Calculated properties

Compound; Symmetry; Case; Functional; Remark; Result
ordered Hf0.5Zr0.5O2; No. 7; complex formed by a fluorine dopant on an oxygen site and hydrogen at an interstitial site (F_O–H_i), polar orthorhombic phase, Hf and Zr in alternate (001) planes, charge +1, spin 1/2, on the O site with 1 Hf and 2 Zr at a mean 2.11 Å, about C1 symmetry; PBEsol on HSE06 geometries; this charge is never the stable one; "net spin on all the F atoms 0.01 electrons; net spin on all the H atoms 0.00 electrons; net spin on all the Hf atoms 0.17 electrons; net spin on all the O atoms 0.30 electrons; net spin on all the Zr atoms 0.52 electrons"
sinoite (disilicon dinitride oxide); -; complex formed by a silicon vacancy and hydrogen at an interstitial site (V_Si–H_i), charge -2, spin 1/2, about C1 symmetry, nucleus: Si with 3 N at 1.63 to 1.77 Å and 1 O at 1.67 Å, 4.58 Å from the atom with the most spin; DD-PBE0 on HSE06 geometries; -; net spin on the atom (in its Voronoi cell) 0.003 electrons
amorphous HfF4; -; reaction HfBr3* + F* + SiBr4(g) → HfBr4* + SiFBr3(g) at a top Hf atom (originally bonded to 6 F), 1.39 nm² cell; ωB97M-V//r2SCAN+rVV10; "not checked against measurements; a state may be metastable; one site of one small amorphous model"; reaction energy of the ligand's uptake 0.34 eV
hexagonal lanthanum(III) oxide; No. 164; lanthanum vacancy (V_La), net spin 1 μB at charge 0 and 0 μB at charge -1, in a metastable form at charge 0; r2SCAN meta-GGA; "the same atoms are lower as another defect; the host also self-traps holes; from an extrapolated curve; such barriers missed their lab check, and real ones can be far lower"; "classical capture barrier from the configuration-coordinate curves (hole capture at charge -1) 0.06 eV; Marcus capture barrier (hole capture at charge -1) 0.06 eV"
gaseous SiMe2F⁻; -; singlet, anion of: fluorodimethylsilicon; ωB97X-D3(BJ); -; "Si-C distance (center to ligand) 1.943 Å; Si-F distance 1.707 Å; C-Si-C angle 96 degrees; C-Si-F angle 98 degrees"
SrCa2In2Ge; No. 63; r2SCAN structure, axes a < b < c; r2SCAN + spin-orbit coupling + Boltzmann transport with a constant mean free path; "the same calculation in r2SCAN missed its lab check; so anisotropic that a polycrystal's value can lie far from the mean"; "apparent carrier density from the size of the mean Hall coefficient at 295 K 0.420 ×10²² cm⁻³; Hall mobility at 295 K per nm of mean free path 4.34 cm²/(V s)"
cathodic half-reaction converting [Co(OH)2(H2O)4]⁺ to neutral [Co(OH)2(H2O)4] in aqueous media; -; -; ωB97M-V/SMD//B3LYP-D4 with no outer waters and a literature proton hydration energy; "this method missed its lab check; the method's mean absolute error on like measurements is 0.49 V"; standard reduction potential vs SHE 1.25 V
TMCS on bare Co(0001); -; coverage 1.19 per nm², intact; r2SCAN+rVV10; at best metastable, as a reacted form is lower in r2SCAN+rVV10; "deformation energy of the surface 0.05 eV; deformation energy of the adsorbate 0.04 eV; interaction energy of the deformed adsorbate and surface -0.73 eV; nonlocal dispersion term of the adsorption energy -0.43 eV"